Computed values

Compound	Space group	Theory	Result
BiPdO3	No. 11	r2SCAN	O 2p orbital occupancy per atom 4.9; occupied O 2p band centre relative to the VBM -3.62 eV
La3Rh9P2	P-3m1	r2SCAN	La 5d orbital occupancy per atom 2.1; band center ε_5d − EF of occupied La states -2.61 eV; La 4f orbital occupancy per atom 0.2; band center ε_4f − EF of occupied La states -1.95 eV; Rh 4d orbital occupancy per atom 8.3; band center ε_4d − EF of occupied Rh states -2.28 eV
Zr3Ag4	I4/mmm	r2SCAN	Zr 4d orbital occupancy per atom 3.1; band center ε_4d − EF of occupied Zr states -1.71 eV; Ag 4d orbital occupancy per atom 9.7; band center ε_4d − EF of occupied Ag states -5.38 eV
BaIn2Bi	No. 123	r2SCAN+rVV10	Ba 5p orbital occupancy per atom 5.9; band center ε_5p − EF of occupied Ba states -13.61 eV; In 5s orbital occupancy per atom 1.6; band center ε_5s − EF of occupied In states -4.84 eV; In 5p orbital occupancy per atom 1.9; Bi 6s orbital occupancy per atom 1.8
Sc4CoZn	No. 15	r2SCAN	Sc 3d orbital occupancy per atom 1.9; band center ε_3d − EF of occupied Sc states -1.36 eV; Co 3d orbital occupancy per atom 8.0; band center ε_3d − EF of occupied Co states -1.99 eV; Zn 3d orbital occupancy per atom 9.9; band center ε_3d − EF of occupied Zn states -7.19 eV
Cu2ZrSi	No. 63	r2SCAN	Cu 3d orbital occupancy per atom 9.7; band center ε_3d − EF of occupied Cu states -3.81 eV; Zr 4d orbital occupancy per atom 3.2; band center ε_4d − EF of occupied Zr states -2.67 eV; Si 3p orbital occupancy per atom 3.4; band center ε_3p − EF of occupied Si states -3.82 eV
ScPd4Au5	No. 2	r2SCAN	Sc 3d orbital occupancy per atom 1.7; band center ε_3d − EF of occupied Sc states -3.11 eV; Pd 4d orbital occupancy per atom 9.4; band center ε_4d − EF of occupied Pd states -2.48 eV; Au 5d orbital occupancy per atom 9.7; band center ε_5d − EF of occupied Au states -4.40 eV
YBiFe6(BO3)8	P2	r2SCAN+U	Y 4d orbital occupancy per atom 1.0; occupied Y 4d band centre relative to the VBM -3.53 eV; Bi 6s orbital occupancy per atom 1.9; occupied Bi 6s band centre relative to the VBM -8.44 eV; Bi 6p orbital occupancy per atom 1.2; occupied Bi 6p band centre relative to the VBM -4.19 eV
Sr2YBiO6	Pn-3	r2SCAN	O 2p orbital occupancy per atom 5.1; occupied O 2p band centre relative to the VBM -1.35 eV
Rb4Ce3ScSe8	No. 166	r2SCAN+rVV10	Se 4p orbital occupancy per atom 4.8; occupied Se 4p band centre relative to the VBM -2.75 eV
ZnGa2Bi2	No. 127	r2SCAN	Zn 3d orbital occupancy per atom 9.9; band center ε_3d − EF of occupied Zn states -7.50 eV; Ga 4s orbital occupancy per atom 1.4; band center ε_4s − EF of occupied Ga states -5.95 eV; Ga 4p orbital occupancy per atom 2.2; band center ε_4p − EF of occupied Ga states -3.25 eV
BaMn2Sb2	No. 139	r2SCAN+rVV10	Sb 5p orbital occupancy per atom 4.5; occupied Sb 5p band centre relative to the VBM -2.49 eV
thortveitite-type Mn2P2O7	No. 12	r2SCAN+U	Mn 3d orbital occupancy per atom 5.2; occupied Mn 3d band centre relative to the VBM -2.04 eV; P 3p orbital occupancy per atom 1.1; occupied P 3p band centre relative to the VBM -6.64 eV; O 2p orbital occupancy per atom 5.1; occupied O 2p band centre relative to the VBM -4.20 eV
La2Ni3IrSn4	No. 115	r2SCAN	La 5d orbital occupancy per atom 2.2; band center ε_5d − EF of occupied La states -2.44 eV; La 4f orbital occupancy per atom 0.2; band center ε_4f − EF of occupied La states -1.68 eV; Ni 3d orbital occupancy per atom 8.9; band center ε_3d − EF of occupied Ni states -1.88 eV
Ag2ZnSnS4	I-42m	r2SCAN	Ag 4d orbital occupancy per atom 9.8; occupied Ag 4d band centre relative to the VBM -3.12 eV; Zn 3d orbital occupancy per atom 10; occupied Zn 3d band centre relative to the VBM -6.80 eV; Sn 5s orbital occupancy per atom 1.2; occupied Sn 5s band centre relative to the VBM -8.94 eV
CuAu2Zn	P4/mmm	r2SCAN	Cu 3d orbital occupancy per atom 9.8; band center ε_3d − EF of occupied Cu states -2.56 eV; Au 5d orbital occupancy per atom 9.8; band center ε_5d − EF of occupied Au states -4.98 eV; Zn 3d orbital occupancy per atom 10; band center ε_3d − EF of occupied Zn states -7.86 eV
Ba2CoMoO6	No. 225	r2SCAN+U	Ba 5p orbital occupancy per atom 5.9; occupied Ba 5p band centre relative to the VBM -10.74 eV; Co 3d orbital occupancy per atom 7.2; occupied Co 3d band centre relative to the VBM -2.64 eV; Mo 4d orbital occupancy per atom 3.4; occupied Mo 4d band centre relative to the VBM -4.44 eV
TlYbI3	Cmcm	r2SCAN+rVV10	I 5p orbital occupancy per atom 5.2; occupied I 5p band centre relative to the VBM -4.24 eV
Pd8Zn2In	No. 12	r2SCAN	In 5p orbital occupancy per atom 2.0; band center ε_5p − EF of occupied In states -3.63 eV
Ca3Pd6In2	No. 229	r2SCAN	Pd 4d orbital occupancy per atom 9.5; band center ε_4d − EF of occupied Pd states -2.86 eV; In 5s orbital occupancy per atom 1.4; band center ε_5s − EF of occupied In states -5.81 eV; In 5p orbital occupancy per atom 2.2; band center ε_5p − EF of occupied In states -3.00 eV
C15H13Cl3LuN3O	No. 2	r2SCAN+rVV10	Cl 3p orbital occupancy per atom 5.6; occupied Cl 3p band centre relative to the VBM -1.04 eV
ordered Zr0.5Ti0.5PdCuIn	No. 115	r2SCAN	Zr 4d orbital occupancy per atom 3.1; band center ε_4d − EF of occupied Zr states -2.38 eV; Ti 3d orbital occupancy per atom 2.9; band center ε_3d − EF of occupied Ti states -1.81 eV; Pd 4d orbital occupancy per atom 9.2; band center ε_4d − EF of occupied Pd states -3.62 eV
Rb2SnSb	No. 57	r2SCAN+rVV10	Rb 4p orbital occupancy per atom 6.0; band center ε_4p − EF of occupied Rb states -13.07 eV; Sn 5s orbital occupancy per atom 1.7; band center ε_5s − EF of occupied Sn states -7.23 eV; Sn 5p orbital occupancy per atom 2.7; band center ε_5p − EF of occupied Sn states -2.80 eV
Hf3Si	No. 221	r2SCAN	Hf 5d orbital occupancy per atom 3.1; band center ε_5d − EF of occupied Hf states -2.04 eV; Si 3p orbital occupancy per atom 3.1; band center ε_3p − EF of occupied Si states -3.40 eV